Relaxed structures from a DFT study of Ti substituting for Ru at the coincidence interface of RuAl(110) with O-terminated α-quartz SiO2(0001)

They can include metastable forms and reference structures, such as a clean host or a free molecule. Learned potentials proposed many of the starting structures, and made any amorphous part.

A periodic cell (Al66O72Ru65Si30Ti), relaxed in r2SCAN with the first 38 atoms held:
234
Lattice="0 8.4365 0 -14.9137 0 0 -0.4803 -0.4658 24.4985" pbc="T T T"
Si -7.204 1.386 21.048
Si -12.244 1.448 21.085
Si -4.684 5.603 21.059
Si -9.737 5.685 21.062
Si -2.287 1.564 21.209
Si -14.626 5.866 21.15
O -5.94 1.934 21.897
O -3.353 5.96 21.913
O -13.342 0.714 22.037
O -10.944 1.733 22.004
O -10.786 4.905 22.041
O -5.75 5.009 22.131
O -13.321 6.007 22.081
O -8.534 6.11 22.073
O -8.107 0.61 22.187
O -1.005 1.626 22.215
O -3.445 1.168 22.319
O -0.766 5.387 22.341
Al -2.356 5.418 23.339
Al -5.171 1.172 23.378
Al -14.395 1.254 23.397
Ru -10.044 3.383 23.498
Ru -6.549 3.363 23.513
Al -11.093 0.989 23.643
Al -8.234 5.227 23.639
Al -11.251 5.661 23.627
Ru -9.485 7.542 23.556
Ru -12.856 7.611 23.581
Ru -3.693 7.573 23.608
Al -8.305 1.555 23.715
Ru -0.801 3.388 23.709
Al -14.129 5.356 23.68
Ru -6.838 7.683 23.672
Al -2.236 1.227 23.808
Ru -3.743 3.349 23.796
Al -5.337 5.646 23.759
Ru -0.823 7.485 23.801
Ru -12.723 3.238 23.884
Ru -6.243 1.718 1.103
Ru -12.248 1.816 1.055
Ru -3.243 5.91 1.111
Ru -9.248 5.958 1.14
Ru -0.343 6.011 1.144
Ru -9.266 1.728 1.183
Ru -0.246 1.702 1.198
Ru -3.34 1.762 1.185
Al -7.771 3.843 1.166
Al -4.848 3.868 1.244
Ru -12.219 5.928 1.182
Ru -6.303 5.966 1.179
Al -10.743 8.051 1.158
Al -4.76 8.055 1.2
Al -1.739 3.82 1.291
Al -13.815 3.895 1.326
Al -10.642 3.876 1.314
Al -13.652 8.062 1.261
Al -7.781 8.067 1.254
Al -1.865 8.106 1.276
Al -13.691 1.729 3.322
Al -10.764 1.739 3.311
Al -7.736 1.722 3.285
Al -4.82 1.74 3.308
Al -1.794 1.726 3.299
Ru -9.231 3.823 3.347
Ru -3.291 3.834 3.304
Ru -6.295 3.855 3.293
Al -10.725 5.942 3.321
Al -4.757 5.945 3.271
Al -13.731 5.955 3.321
Al -7.794 5.96 3.305
Al -1.799 5.954 3.307
Ru -6.267 8.05 3.317
Ru -12.209 8.051 3.312
Ru -9.266 8.067 3.301
Ru -3.31 8.064 3.312
Ru -0.296 8.06 3.304
Ru -12.23 3.845 3.351
Ru -0.305 3.837 3.373
Ru -9.248 1.735 5.442
Ru -6.279 1.731 5.431
Ru -3.302 1.734 5.397
Ru -0.29 1.729 5.423
Al -7.733 3.843 5.422
Al -4.785 3.849 5.374
Al -1.824 3.835 5.431
Ru -0.318 5.946 5.434
Ru -6.27 5.958 5.394
Ru -3.277 5.957 5.399
Al -13.758 8.044 5.401
Al -10.71 8.055 5.413
Al -7.79 8.058 5.417
Al -4.775 8.064 5.431
Al -1.787 8.069 5.391
Ru -12.239 1.699 5.471
Al -13.688 3.841 5.463
Al -10.761 3.832 5.456
Ru -9.252 5.936 5.456
Ru -12.227 5.959 5.472
Al -4.754 5.982 7.445
Al -10.771 1.73 7.542
Al -7.756 1.717 7.538
Al -4.75 1.727 7.549
Al -1.812 1.747 7.459
Ru -6.253 3.833 7.542
Ru -0.311 3.836 7.512
Ru -3.344 3.853 7.509
Al -13.772 5.913 7.519
Al -7.743 5.966 7.505
Ru -6.297 8.078 7.511
Ru -3.22 8.067 7.504
Al -13.744 1.751 7.566
Ru -9.219 3.832 7.559
Al -10.744 5.921 7.558
Al -1.805 5.954 7.568
Ru -12.275 8.046 7.551
Ru -9.34 8.059 7.634
Ru -0.275 8.057 7.59
Ru -12.186 3.818 7.718
Al -4.714 8.195 9.437
Al -1.86 3.957 9.457
Ru -9.299 1.729 9.634
Al -13.949 3.81 9.627
Ti -7.598 3.875 9.602
Ru -9.223 5.91 9.638
Ru -6.171 5.989 9.612
Al -7.66 8.04 9.632
Ru -0.411 1.708 9.674
Al -4.713 3.804 9.688
Ru -12.358 5.842 9.687
Ru -13.611 8.013 9.686
Ru -11.002 8.032 9.72
Al -1.791 7.992 9.685
Ru -6.263 1.747 9.769
Ru -3.144 1.769 9.77
Ru -10.468 3.836 9.847
Ru -0.306 5.943 9.796
Ru -3.41 6.016 9.771
Ru -12.316 1.745 9.851
Ru -12.244 3.586 11.481
Ru -9.344 7.882 11.497
Al -7.823 1.568 11.617
Al -4.869 6.738 11.64
Al -4.672 1.58 11.73
Al -1.505 2.578 11.733
Al -1.958 5.658 11.73
Al -10.862 5.908 11.655
Al -7.595 6.037 11.745
Al -14.108 1.081 11.777
Al -13.647 6.25 11.941
Al -10.506 1.835 11.983
O -4.647 -0.038 12.675
O -2.269 3.987 12.662
O -7.667 4.553 12.659
O -14.503 8.008 12.807
O -8.912 2.355 12.906
O -13.57 4.611 12.872
O -6.295 6.695 12.923
O -14.952 2.355 12.972
O -12.022 6.626 12.959
O -10.517 0.386 13.074
O -4.539 2.662 13.093
O -1.841 6.648 13.15
Si -8.378 3.656 13.745
Si -3.473 3.622 13.766
Si -0.848 7.67 13.846
Si -5.716 7.915 13.834
Si -14.102 3.461 13.882
Si -11.29 7.706 13.949
O -6.804 0.578 14.292
O -4.183 4.967 14.324
O -1.699 0.527 14.357
O -9.604 4.428 14.49
O -12.956 2.65 14.722
O -12.388 0.065 14.825
O -7.388 3.069 14.9
O -15.005 4.296 14.932
O -10.244 6.945 14.933
O -2.726 2.887 14.996
O -15.068 6.986 15.138
O -4.981 7.321 15.135
Si -7.073 1.623 15.54
Si -2.121 1.516 15.573
Si -9.672 5.596 15.619
Si -4.484 5.86 15.643
Si -12.366 1.452 15.655
Si -14.675 5.599 15.839
O -10.854 1.759 16.148
O -13.106 5.665 16.207
O -8.184 5.839 16.212
O -8.315 1.104 16.437
O -5.725 1.713 16.413
O -0.797 1.879 16.409
O -3.106 6.044 16.454
O -3.211 0.871 16.578
O -5.635 5.221 16.587
O -10.637 5.131 16.83
O -13.264 1.207 16.969
Si -9.714 1.337 17.231
O -0.611 5.434 17.192
Si -7.074 5.411 17.321
Si -4.575 1.15 17.398
Si -12.102 5.413 17.448
Si -14.737 1.383 17.584
Si -2.147 5.54 17.645
O -10.102 -0.036 18.01
O -5.016 -0.243 18.065
O -7.48 4.037 18.075
O -2.61 4.079 18.122
O -0.379 -0.007 18.185
O -9.579 2.523 18.318
O -12.612 4.119 18.269
O -7.002 6.574 18.442
O -12.067 6.701 18.424
O -4.358 2.218 18.596
O -14.677 2.495 18.75
O -2.198 6.601 18.863
Si -8.573 3.48 19.148
Si -11.082 7.769 19.145
Si -6.035 7.628 19.185
Si -3.548 3.436 19.256
Si -13.641 3.56 19.382
Si -1.235 7.781 19.387
O -6.896 0.391 19.815
O -11.955 0.525 19.79
O -4.536 4.554 19.837
O -9.346 4.719 19.822
O -14.52 4.762 19.998
O -2.181 0.448 20.07
O -10.29 7.033 20.344
O -7.914 2.656 20.357
O -5.212 6.969 20.39
O -2.616 2.958 20.497
O -15.124 7.246 20.508
O -12.822 2.866 20.574

A periodic cell (Al66O72Ru65Si30Ti), relaxed in r2SCAN with the first 38 atoms held:
234
Lattice="0 8.4365 0 -14.9137 0 0 -0.4803 -0.4658 24.4985" pbc="T T T"
Si -7.204 1.386 21.048
Si -12.244 1.448 21.085
Si -4.684 5.603 21.059
Si -9.737 5.685 21.062
Si -2.287 1.564 21.209
Si -14.626 5.866 21.15
O -5.94 1.934 21.897
O -3.353 5.96 21.913
O -13.342 0.714 22.037
O -10.944 1.733 22.004
O -10.786 4.905 22.041
O -5.75 5.009 22.131
O -13.321 6.007 22.081
O -8.534 6.11 22.073
O -8.107 0.61 22.187
O -1.005 1.626 22.215
O -3.445 1.168 22.319
O -0.766 5.387 22.341
Al -2.356 5.418 23.339
Al -5.171 1.172 23.378
Al -14.395 1.254 23.397
Ru -10.044 3.383 23.498
Ru -6.549 3.363 23.513
Al -11.093 0.989 23.643
Al -8.234 5.227 23.639
Al -11.251 5.661 23.627
Ru -9.485 7.542 23.556
Ru -12.856 7.611 23.581
Ru -3.693 7.573 23.608
Al -8.305 1.555 23.715
Ru -0.801 3.388 23.709
Al -14.129 5.356 23.68
Ru -6.838 7.683 23.672
Al -2.236 1.227 23.808
Ru -3.743 3.349 23.796
Al -5.337 5.646 23.759
Ru -0.823 7.485 23.801
Ru -12.723 3.238 23.884
Ru -6.244 1.721 1.104
Ru -12.248 1.82 1.053
Ru -3.242 5.914 1.111
Ru -9.245 5.963 1.139
Ru -0.344 6.016 1.143
Ru -9.264 1.731 1.181
Ru -0.244 1.704 1.197
Ru -3.339 1.765 1.184
Al -7.77 3.845 1.159
Al -4.846 3.872 1.243
Ru -12.219 5.932 1.179
Ru -6.304 5.97 1.179
Al -10.742 8.053 1.155
Al -4.759 8.059 1.199
Al -1.737 3.824 1.284
Al -13.818 3.9 1.32
Al -10.64 3.88 1.31
Al -13.649 8.065 1.259
Al -7.781 8.072 1.256
Al -1.865 8.11 1.276
Al -13.69 1.733 3.325
Al -10.762 1.75 3.308
Al -7.737 1.725 3.293
Al -1.792 1.732 3.297
Al -4.815 1.75 3.308
Ru -12.235 3.849 3.336
Ru -9.223 3.832 3.337
Ru -3.283 3.842 3.295
Ru -6.297 3.862 3.284
Al -10.727 5.945 3.313
Al -13.729 5.962 3.317
Al -7.789 5.975 3.309
Al -4.756 5.952 3.273
Al -1.797 5.964 3.307
Ru -12.205 8.059 3.308
Ru -9.271 8.075 3.303
Ru -6.262 8.061 3.317
Ru -3.309 8.073 3.313
Ru -0.291 8.066 3.301
Ru -0.306 3.845 3.366
Al -4.758 3.863 5.339
Ru -9.258 1.746 5.449
Ru -3.291 1.743 5.396
Ru -0.292 1.74 5.422
Ru -6.271 1.76 5.438
Al -13.695 3.847 5.443
Al -10.772 3.841 5.409
Al -1.822 3.849 5.43
Al -7.741 3.855 5.413
Ru -9.259 5.946 5.448
Ru -6.262 5.96 5.406
Ru -3.272 5.976 5.4
Ru -0.314 5.957 5.433
Al -13.754 8.056 5.405
Al -10.711 8.061 5.424
Al -7.783 8.075 5.414
Al -4.777 8.079 5.43
Al -1.777 8.08 5.386
Ru -12.232 1.695 5.47
Ru -12.23 5.972 5.463
Al -7.764 1.713 7.534
Al -4.731 1.736 7.545
Al -1.805 1.771 7.475
Ru -9.232 3.837 7.533
Ru -6.212 3.848 7.508
Ru -3.353 3.877 7.504
Ru -0.313 3.851 7.511
Al -13.762 5.928 7.527
Al -7.76 6.008 7.476
Al -4.735 6.024 7.463
Ru -6.285 8.101 7.518
Ru -3.205 8.088 7.497
Al -10.754 1.731 7.573
Al -13.741 1.753 7.555
Ru -12.208 3.819 7.62
Al -10.742 5.932 7.557
Al -1.797 5.968 7.568
Ru -12.273 8.049 7.566
Ru -9.34 8.059 7.642
Ru -0.274 8.07 7.59
Al -4.7 8.212 9.436
Ru -7.642 3.981 9.498
Al -1.845 3.961 9.456
Al -13.896 3.845 9.606
Ru -6.201 6.02 9.59
Ru -9.232 1.721 9.674
Ru -0.368 1.728 9.674
Ru -6.246 1.808 9.735
Ti -10.558 3.849 9.696
Al -4.728 3.847 9.692
Ru -12.301 5.853 9.69
Ru -9.178 5.967 9.677
Ru -13.616 8.027 9.71
Al -1.785 8.029 9.69
Al -7.626 8.126 9.662
Ru -12.282 1.776 9.844
Ru -3.15 1.791 9.775
Ru -3.383 6.034 9.77
Ru -0.298 5.963 9.794
Ru -10.998 8.073 9.758
Al -7.755 2.554 11.542
Ru -12.244 3.507 11.521
Ru -9.3 7.788 11.485
Al -4.908 6.705 11.605
Al -4.701 1.55 11.719
Al -1.513 2.565 11.725
Al -1.98 5.648 11.739
Al -7.551 5.79 11.727
Al -10.86 5.884 11.684
Al -14.083 1.105 11.799
Al -10.435 1.767 11.938
Al -13.634 6.285 11.937
O -4.774 -0.086 12.638
O -2.291 3.966 12.661
O -7.509 4.223 12.67
O -13.579 4.64 12.838
O -14.492 8.007 12.81
O -6.364 6.578 12.943
O -10.463 0.343 13.047
O -14.959 2.362 12.983
O -8.985 2.37 12.973
O -11.997 6.622 12.985
O -4.554 2.612 13.102
O -1.812 6.617 13.167
Si -3.488 3.585 13.763
Si -0.835 7.661 13.85
Si -5.801 7.839 13.822
Si -14.093 3.486 13.856
Si -8.406 3.59 13.876
Si -11.275 7.727 13.951
O -6.864 0.502 14.334
O -1.704 0.511 14.348
O -4.208 4.92 14.328
O -9.54 4.557 14.477
O -12.931 2.702 14.714
O -12.382 0.121 14.779
O -14.995 4.314 14.913
O -2.733 2.863 14.997
O -7.469 2.996 15.044
O -10.251 7.009 14.995
O -5.001 7.279 15.106
O -15.046 7.004 15.152
Si -12.35 1.49 15.637
Si -7.091 1.522 15.599
Si -2.113 1.498 15.569
Si -4.489 5.834 15.635
Si -9.654 5.672 15.664
Si -14.665 5.604 15.835
O -10.829 1.767 16.137
O -13.095 5.66 16.206
O -8.166 5.887 16.254
O -5.719 1.651 16.421
O -0.784 1.868 16.393
O -3.105 6.03 16.435
O -8.313 1.003 16.515
O -3.19 0.849 16.587
O -5.632 5.205 16.601
O -10.625 5.143 16.841
O -13.246 1.229 16.951
O -0.606 5.429 17.183
Si -9.727 1.312 17.252
Si -4.552 1.127 17.408
Si -7.059 5.411 17.35
Si -12.101 5.405 17.453
Si -14.721 1.387 17.571
Si -2.144 5.543 17.633
O -10.146 -0.053 18.016
O -4.986 -0.262 18.088
O -7.489 4.033 18.08
O -2.603 4.087 18.128
O -15.265 -0.004 18.183
O -9.585 2.511 18.325
O -12.601 4.104 18.264
O -12.091 6.681 18.444
O -6.979 6.56 18.479
O -4.349 2.22 18.585
O -14.674 2.501 18.736
O -2.193 6.619 18.838
Si -8.582 3.474 19.152
Si -6.018 7.63 19.204
Si -11.11 7.755 19.16
Si -3.547 3.44 19.254
Si -13.638 3.559 19.378
Si -1.224 7.788 19.376
O -6.888 0.4 19.81
O -11.977 0.517 19.793
O -4.538 4.561 19.829
O -9.353 4.719 19.819
O -14.512 4.764 19.994
O -2.17 0.458 20.06
O -7.921 2.655 20.362
O -10.299 7.032 20.351
O -5.205 6.984 20.419
O -2.624 2.96 20.5
O -15.127 7.242 20.504
O -12.822 2.865 20.571

A periodic cell (Al66O72Ru65Si30Ti), relaxed in r2SCAN with the first 38 atoms held:
234
Lattice="0 8.4365 0 -14.9137 0 0 -0.4803 -0.4658 24.4985" pbc="T T T"
Si -7.204 1.386 21.048
Si -12.244 1.448 21.085
Si -4.684 5.603 21.059
Si -9.737 5.685 21.062
Si -2.287 1.564 21.209
Si -14.626 5.866 21.15
O -5.94 1.934 21.897
O -3.353 5.96 21.913
O -13.342 0.714 22.037
O -10.944 1.733 22.004
O -10.786 4.905 22.041
O -5.75 5.009 22.131
O -13.321 6.007 22.081
O -8.534 6.11 22.073
O -8.107 0.61 22.187
O -1.005 1.626 22.215
O -3.445 1.168 22.319
O -0.766 5.387 22.341
Al -2.356 5.418 23.339
Al -5.171 1.172 23.378
Al -14.395 1.254 23.397
Ru -10.044 3.383 23.498
Ru -6.549 3.363 23.513
Al -11.093 0.989 23.643
Al -8.234 5.227 23.639
Al -11.251 5.661 23.627
Ru -9.485 7.542 23.556
Ru -12.856 7.611 23.581
Ru -3.693 7.573 23.608
Al -8.305 1.555 23.715
Ru -0.801 3.388 23.709
Al -14.129 5.356 23.68
Ru -6.838 7.683 23.672
Al -2.236 1.227 23.808
Ru -3.743 3.349 23.796
Al -5.337 5.646 23.759
Ru -0.823 7.485 23.801
Ru -12.723 3.238 23.884
Ru -6.244 1.72 1.103
Ru -12.247 1.818 1.054
Ru -3.241 5.913 1.111
Ru -9.246 5.96 1.139
Ru -0.344 6.013 1.147
Ru -9.264 1.73 1.181
Ru -0.245 1.705 1.198
Ru -3.338 1.764 1.185
Al -7.77 3.844 1.161
Al -4.844 3.87 1.246
Ru -12.22 5.931 1.179
Ru -6.304 5.967 1.179
Al -10.741 8.052 1.157
Al -4.762 8.058 1.193
Al -1.742 3.822 1.295
Al -13.819 3.899 1.323
Al -10.639 3.878 1.31
Al -13.651 8.065 1.258
Al -7.783 8.07 1.256
Al -1.86 8.109 1.276
Al -13.696 1.735 3.324
Al -10.758 1.745 3.305
Al -7.741 1.722 3.288
Al -4.817 1.748 3.302
Al -1.788 1.731 3.302
Ru -12.233 3.849 3.334
Ru -9.222 3.829 3.338
Ru -3.292 3.839 3.315
Ru -6.296 3.859 3.29
Al -10.725 5.946 3.313
Al -4.756 5.948 3.268
Al -13.731 5.96 3.322
Al -7.793 5.97 3.307
Al -1.799 5.962 3.314
Ru -12.208 8.059 3.31
Ru -9.271 8.071 3.309
Ru -6.263 8.056 3.314
Ru -3.315 8.071 3.298
Ru -0.288 8.064 3.305
Ru -0.306 3.845 3.375
Ru -6.273 1.738 5.422
Ru -0.287 1.731 5.44
Ru -3.301 1.752 5.393
Al -10.766 3.837 5.418
Al -7.72 3.848 5.431
Al -4.802 3.855 5.389
Al -1.811 3.85 5.443
Ru -6.264 5.964 5.393
Ru -3.286 5.959 5.402
Al -13.724 8.055 5.41
Al -10.722 8.06 5.426
Al -7.788 8.065 5.407
Al -4.764 8.072 5.419
Al -1.811 8.081 5.351
Ru -12.233 1.717 5.452
Ru -9.252 1.755 5.452
Al -13.69 3.85 5.458
Ru -9.256 5.925 5.453
Ru -12.222 5.955 5.456
Ru -0.313 5.973 5.451
Al -10.787 1.704 7.543
Al -7.734 1.72 7.528
Al -4.752 1.748 7.535
Al -1.827 1.789 7.467
Ru -3.361 3.871 7.507
Ru -0.293 3.855 7.533
Al -13.735 5.922 7.523
Al -7.731 5.978 7.486
Al -4.764 5.991 7.472
Ru -6.266 8.085 7.494
Ru -3.208 8.08 7.491
Ru -0.327 8.088 7.536
Al -13.694 1.772 7.57
Ru -9.216 3.832 7.575
Ru -6.295 3.844 7.597
Al -1.813 5.948 7.565
Al -10.742 5.955 7.558
Ru -12.286 8.047 7.575
Ru -9.277 8.056 7.589
Ru -12.13 3.834 7.656
Al -4.719 8.194 9.424
Al -1.87 3.949 9.45
Ru -9.284 1.66 9.607
Al -13.82 3.814 9.598
Ru -6.229 5.956 9.602
Ru -13.889 8.019 9.636
Al -7.574 8.096 9.632
Ru -6.227 1.791 9.721
Ru -0.392 1.752 9.657
Al -4.754 3.845 9.697
Ru -7.869 3.882 9.704
Ru -12.31 5.904 9.683
Ru -9.17 6.015 9.651
Al -1.817 8.027 9.688
Ti -10.956 8.063 9.697
Ru -3.158 1.786 9.767
Ru -10.44 3.849 9.824
Ru -0.29 5.933 9.817
Ru -3.381 6.025 9.767
Ru -12.295 1.691 9.875
Ru -9.284 7.844 11.449
Al -7.804 1.835 11.537
Ru -12.203 3.632 11.505
Al -4.869 6.728 11.606
Al -4.672 1.573 11.719
Al -1.501 2.579 11.721
Al -1.986 5.647 11.744
Al -10.832 5.857 11.671
Al -14.053 1.089 11.764
Al -7.559 5.931 11.778
Al -10.514 1.807 11.95
Al -13.558 6.308 11.951
O -4.649 -0.032 12.659
O -2.271 3.98 12.664
O -7.625 4.562 12.839
O -14.449 8.004 12.809
O -14.929 2.365 12.946
O -8.934 2.391 12.886
O -13.555 4.641 12.854
O -6.26 6.678 12.896
O -11.962 6.631 12.984
O -10.449 0.369 13.063
O -4.555 2.664 13.08
O -1.787 6.64 13.147
Si -8.421 3.633 13.826
Si -3.479 3.607 13.761
Si -0.802 7.665 13.845
Si -5.706 7.901 13.819
Si -14.081 3.476 13.857
Si -11.231 7.721 13.96
O -6.805 0.539 14.305
O -4.175 4.952 14.327
O -1.659 0.519 14.353
O -9.657 4.403 14.551
O -12.927 2.663 14.691
O -12.342 0.086 14.815
O -14.984 4.296 14.918
O -2.727 2.861 14.98
O -7.462 3.001 14.975
O -10.204 6.955 14.957
O -15.025 6.987 15.141
O -4.962 7.309 15.119
Si -12.341 1.473 15.642
Si -2.109 1.501 15.566
Si -7.084 1.555 15.568
Si -4.469 5.854 15.64
Si -9.666 5.599 15.653
Si -14.652 5.592 15.836
O -10.831 1.773 16.152
O -13.083 5.644 16.21
O -8.162 5.814 16.213
O -5.727 1.678 16.423
O -0.798 1.884 16.413
O -3.086 6.039 16.443
O -8.309 1.014 16.476
O -3.201 0.852 16.567
O -5.614 5.218 16.596
O -13.256 1.23 16.945
O -10.616 5.171 16.888
Si -9.709 1.316 17.243
O -0.595 5.427 17.183
Si -7.054 5.404 17.328
Si -4.559 1.137 17.397
Si -12.1 5.416 17.471
Si -14.725 1.39 17.576
Si -2.131 5.542 17.639
O -10.131 -0.047 18.015
O -4.989 -0.251 18.082
O -7.459 4.037 18.096
O -2.594 4.086 18.128
O -15.267 -0.004 18.184
O -9.556 2.512 18.317
O -12.599 4.114 18.284
O -6.992 6.579 18.438
O -12.106 6.702 18.449
O -4.339 2.221 18.581
O -14.667 2.496 18.747
O -2.181 6.611 18.849
Si -8.565 3.48 19.152
Si -6.028 7.63 19.188
Si -11.103 7.763 19.155
Si -3.541 3.44 19.253
Si -13.637 3.561 19.389
Si -1.22 7.788 19.381
O -6.891 0.397 19.811
O -11.966 0.53 19.789
O -4.532 4.557 19.834
O -9.345 4.719 19.821
O -14.521 4.763 19.997
O -2.17 0.455 20.064
O -10.301 7.031 20.349
O -7.918 2.659 20.37
O -5.218 6.971 20.402
O -2.619 2.96 20.5
O -15.12 7.247 20.509
O -12.826 2.869 20.587

A periodic cell (Al66O72Ru65Si30Ti), relaxed in r2SCAN with the first 38 atoms held:
234
Lattice="0 8.4365 0 -14.9137 0 0 -0.4803 -0.4658 24.4985" pbc="T T T"
Si -7.204 1.386 21.048
Si -12.244 1.448 21.085
Si -4.684 5.603 21.059
Si -9.737 5.685 21.062
Si -2.287 1.564 21.209
Si -14.626 5.866 21.15
O -5.94 1.934 21.897
O -3.353 5.96 21.913
O -13.342 0.714 22.037
O -10.944 1.733 22.004
O -10.786 4.905 22.041
O -5.75 5.009 22.131
O -13.321 6.007 22.081
O -8.534 6.11 22.073
O -8.107 0.61 22.187
O -1.005 1.626 22.215
O -3.445 1.168 22.319
O -0.766 5.387 22.341
Al -2.356 5.418 23.339
Al -5.171 1.172 23.378
Al -14.395 1.254 23.397
Ru -10.044 3.383 23.498
Ru -6.549 3.363 23.513
Al -11.093 0.989 23.643
Al -8.234 5.227 23.639
Al -11.251 5.661 23.627
Ru -9.485 7.542 23.556
Ru -12.856 7.611 23.581
Ru -3.693 7.573 23.608
Al -8.305 1.555 23.715
Ru -0.801 3.388 23.709
Al -14.129 5.356 23.68
Ru -6.838 7.683 23.672
Al -2.236 1.227 23.808
Ru -3.743 3.349 23.796
Al -5.337 5.646 23.759
Ru -0.823 7.485 23.801
Ru -12.723 3.238 23.884
Ru -6.243 1.717 1.102
Ru -12.244 1.816 1.053
Ru -3.24 5.91 1.11
Ru -9.244 5.957 1.14
Ru -0.344 6.011 1.143
Ru -9.261 1.727 1.183
Ru -0.244 1.702 1.194
Ru -3.338 1.762 1.184
Al -7.766 3.842 1.163
Al -4.844 3.868 1.245
Ru -12.215 5.927 1.178
Ru -6.301 5.965 1.179
Al -10.736 8.05 1.155
Al -4.76 8.055 1.196
Al -1.739 3.82 1.293
Al -13.817 3.895 1.319
Al -10.636 3.874 1.312
Al -13.647 8.062 1.26
Al -7.781 8.067 1.258
Al -1.862 8.107 1.274
Al -13.687 1.723 3.313
Al -10.755 1.742 3.308
Al -7.732 1.718 3.289
Al -4.814 1.742 3.302
Al -1.788 1.727 3.295
Ru -12.231 3.843 3.333
Ru -9.216 3.823 3.341
Ru -3.288 3.834 3.31
Ru -6.29 3.855 3.292
Al -10.717 5.938 3.315
Al -4.751 5.944 3.269
Al -13.727 5.959 3.312
Al -7.787 5.965 3.304
Al -1.795 5.953 3.31
Ru -12.195 8.05 3.308
Ru -9.264 8.067 3.314
Ru -6.259 8.05 3.318
Ru -3.309 8.065 3.303
Ru -0.292 8.059 3.301
Ru -0.299 3.837 3.37
Ru -12.235 1.706 5.45
Ru -6.262 1.733 5.424
Ru -3.291 1.734 5.391
Ru -0.279 1.731 5.419
Al -10.757 3.83 5.417
Al -7.713 3.837 5.431
Al -4.784 3.846 5.39
Al -1.813 3.838 5.439
Ru -12.222 5.947 5.449
Ru -0.304 5.944 5.433
Ru -6.256 5.953 5.392
Ru -3.274 5.954 5.403
Al -13.732 8.044 5.385
Al -10.712 8.052 5.439
Al -7.777 8.062 5.419
Al -4.765 8.063 5.425
Al -1.792 8.068 5.364
Ru -9.246 1.74 5.453
Al -13.679 3.838 5.458
Ru -9.241 5.929 5.455
Al -10.774 1.707 7.531
Al -7.721 1.709 7.524
Al -4.737 1.737 7.535
Al -1.806 1.761 7.454
Ru -0.284 3.837 7.518
Ru -3.345 3.856 7.514
Al -13.742 5.906 7.517
Al -10.718 5.938 7.525
Al -7.708 5.974 7.48
Al -4.753 5.977 7.463
Ru -12.267 8.034 7.545
Ru -0.311 8.049 7.527
Ru -6.266 8.077 7.51
Ru -3.21 8.066 7.496
Al -13.714 1.747 7.564
Ru -9.198 3.826 7.584
Ru -6.28 3.832 7.596
Al -1.803 5.938 7.565
Ru -12.127 3.821 7.668
Ru -9.301 8.06 7.669
Al -4.69 8.197 9.433
Al -1.85 3.968 9.455
Ti -13.863 8.008 9.526
Ru -9.241 1.661 9.601
Al -13.82 3.799 9.594
Ru -12.248 5.91 9.634
Ru -6.19 5.947 9.604
Ru -9.129 5.994 9.598
Ru -0.407 1.746 9.708
Ru -6.205 1.777 9.723
Al -4.744 3.823 9.696
Ru -7.83 3.871 9.704
Al -1.819 7.994 9.685
Al -7.537 8.074 9.673
Ru -12.247 1.631 9.845
Ru -3.116 1.791 9.773
Ru -10.405 3.842 9.82
Ru -0.273 5.905 9.832
Ru -3.387 6.015 9.774
Ru -10.956 8.035 9.763
Al -7.778 1.843 11.539
Ru -12.16 3.541 11.465
Ru -9.26 7.875 11.475
Al -10.778 5.905 11.625
Al -4.873 6.738 11.621
Al -4.655 1.58 11.724
Al -14.088 1.279 11.848
Al -1.523 2.657 11.76
Al -1.94 5.717 11.76
Al -7.574 5.925 11.751
Al -13.521 5.994 11.853
Al -10.469 1.789 11.986
O -4.658 -0.026 12.662
O -2.298 4.052 12.683
O -14.511 -0.169 12.82
O -7.63 4.564 12.828
O -8.898 2.375 12.906
O -13.387 4.534 12.933
O -11.989 6.639 12.898
O -6.296 6.706 12.887
O -14.992 2.486 13
O -10.434 0.353 13.086
O -4.524 2.664 13.091
O -1.791 6.747 13.137
Si -8.408 3.637 13.831
Si -3.494 3.655 13.779
Si -0.811 7.802 13.813
Si -5.731 7.922 13.816
Si -14.088 3.494 13.946
Si -11.274 7.694 13.927
O -6.82 0.573 14.295
O -4.228 4.992 14.315
O -1.735 0.607 14.351
O -9.662 4.379 14.549
O -12.364 0.066 14.797
O -13.008 2.631 14.8
O -14.994 4.415 14.905
O -10.263 6.911 14.929
O -7.445 3.031 14.989
O -2.747 2.952 15.03
O -15.036 7.103 15.115
O -5.005 7.336 15.128
Si -7.096 1.573 15.573
Si -2.134 1.571 15.584
Si -9.705 5.579 15.647
Si -4.515 5.878 15.641
Si -12.378 1.416 15.681
Si -14.679 5.714 15.826
O -10.872 1.74 16.18
O -13.115 5.738 16.224
O -8.213 5.824 16.226
O -5.749 1.682 16.442
O -0.797 1.917 16.414
O -8.333 1.028 16.461
O -3.139 6.053 16.455
O -3.212 0.903 16.587
O -5.66 5.229 16.584
O -10.664 5.143 16.871
O -13.284 1.134 16.983
O -0.633 5.513 17.164
Si -9.726 1.305 17.251
Si -7.092 5.412 17.328
Si -4.576 1.149 17.413
Si -12.135 5.423 17.468
Si -14.756 1.368 17.584
Si -2.167 5.556 17.636
O -10.126 -0.066 18.022
O -4.996 -0.25 18.084
O -7.484 4.039 18.091
O -2.597 4.082 18.113
O -0.432 -0.014 18.169
O -12.659 4.109 18.245
O -9.571 2.5 18.327
O -7.01 6.584 18.441
O -12.1 6.68 18.482
O -4.361 2.227 18.603
O -14.681 2.464 18.768
O -2.229 6.592 18.876
Si -8.579 3.474 19.154
Si -6.036 7.628 19.188
Si -11.1 7.756 19.166
Si -3.537 3.442 19.25
Si -13.656 3.548 19.384
Si -1.258 7.77 19.387
O -6.895 0.399 19.81
O -11.964 0.524 19.794
O -4.523 4.561 19.834
O -9.358 4.716 19.821
O -14.53 4.75 20.006
O -2.195 0.437 20.083
O -7.92 2.66 20.37
O -10.292 7.039 20.363
O -5.228 6.967 20.402
O -2.606 2.958 20.49
O -15.126 7.239 20.494
O -12.815 2.869 20.57
